* H/Ge(001)-(2×1), H-covered everywhere but the reaction site, reaction Br* + H* → HBr(g) (recombinative desorption) at neighbouring atoms of two dimers in one row (Ge-Br and Sn-H), surface supercell of 2.56 nm²: r2SCAN+rVV10 (remark: the saddle may be that of another motion) Br-H distance at the transition state (a bond that the reaction forms) 1.43 Å, Sn-H distance at the transition state (a bond that the reaction breaks) 4.16 Å, Ge-Br distance at the transition state (a bond that the reaction breaks) 2.95 Å, lower bound on the transition state's imaginary frequency 128 cm-1